Computed values

| compound | space group | case | method | remark | result |
|---|---|---|---|---|---|
| monoclinic HfO2 | P21/c | Mg on Hf's site next to Sc on Hf's site, charge 0, spin 1/2, about C1 symmetry, nucleus: Sc with 7 O at 2.10 to 2.28 Å, part of the defect, 2.28 Å from the atom with the most spin | PBEsol on HSE06 geometries | - | integrated spin magnetization in the atom's Voronoi volume -0.004 electrons |
| cubic zinc monoselenide | - | missing Se atom paired with a missing Zn atom (v_Se–v_Zn), global-minimum configuration found for each charge state | DFT-HSE06 | not checked against measurements | relaxation volume of the defect with charge +1, electron chemical potential at the VBM 8.4 Å³; trace of the relaxation volume tensor for q = +1, EF at the CBM 20.0 Å³; (dE_f/dε_∥)_min over orientations, (001) biaxial strain, tension positive, q = +1, EF = E_VBM -51 meV/%; largest (most positive) strain derivative of the formation energy among defect orientations, (001) biaxial tension, charge state +1, Fermi level at the valence band maximum -16 meV/%; minimum ∂E_form/∂ε over orientations, uniaxial tension along [110] with lateral relaxation, charge state +1, Fermi level at Ev -38 meV/%; max ∂E_form/∂ε for [110] uniaxial stress, tension positive, maximum taken over orientations, charge state q = +1, εF = VBM -1 meV/% |
| orthorhombic Hf0.5Zr0.5O2(100) on amorphous SiO2 | - | O atom (bonded to 2 Si at 1.62 to 1.64 Å with an angle of 114°; 2.5 Å from the defect's centre; 4.4 Å into the amorphous SiO2 from the interface) at an O vacancy (charge 0; 5.7 Å into the amorphous SiO2 from the interface) in a stack | PBEsol ΔSCF on HSE06 geometries | atoms' shifts narrowly missed their lab check; one small model of the interface; the alloy is an ordered stand-in; includes this model's interface dipole | O 1s core-level shift from the average line within undefected orthorhombic-phase Hf0.5Zr0.5O2 1.30 eV; initial-state ΔEB of O 1s relative to the mean line in orthorhombic Hf0.5Zr0.5O2 without the defect -0.15 eV; total minus initial-state O 1s binding-energy shift, both referenced to the average inside orthorhombic Hf0.5Zr0.5O2 without the defect 1.45 eV |
| Mg substituting for Sc at the Σ5 (310)[001] symmetric tilt grain boundary in L12 Al3Sc | - | 0.95 solute atoms per nm² | LAK + Landauer transport | the same calculation in r2SCAN missed its lab check on pure metals' clean boundaries; may not be converged | RA_doped − RA_clean -0.040 fΩ m²; resistance-area product 1.77 fΩ m²; mean electron reflectance 50.5 %; area-normalised Landauer conductance, G/A 0.2857 ×10¹⁵ S/m² |
| aqueous species Ga(C5H7O2)2(H2O)2⁺ | - | octahedral, singlet, ligand bound by 4 carbonyl O; ligand, in any protonation state: acetylacetonate | ωB97M-V/SMD//B3LYP-D4 with no outer waters | - | E_HOMO -9.239 eV; ε_LUMO (orbital may be diffuse) 0.296 eV; continuum solvation energy -254.9 kJ mol⁻¹; dipole moment relative to the centre of mass 7.90 D |
| gas-phase protolysis MoH2(EtCp)2 + HI → MoH(EtCp)2I + H2 | - | - | ωB97X-D3(BJ) | - | 298 K reaction entropy at 1 bar -34.7 J/(mol K); ZPE contribution to the enthalpy of reaction -3.3 kJ mol⁻¹ |
| vapor-phase oxidative addition (OA) step PtCl2(CO)2 + GeH4 → PtH(GeH3)Cl2(CO)2 | - | - | ωB97X-D3(BJ) | - | atomic charge of Pt in the first reactant from Hirshfeld population analysis 0.33 e; length of the germanium–hydrogen bond that reacts in the second reactant 1.53 Å; MBO of the reacting Ge–H bond in reactant 2 0.96; Hirshfeld atomic charge q(Ge) in the second reactant 0.24 e |
| a-GaZnO (Ga:Zn = 2:1) | - | O atom (bonded to 1 Ga and 3 Zn at 1.89 to 2.06 Å), sample 3, generated by quenching, no defect introduced | DFT-r2SCAN | such values missed their lab check; a learned potential made the glass | nuclear quadrupole coupling constant C_Q of ¹⁷O -1.59 MHz; ηQ 0.72 |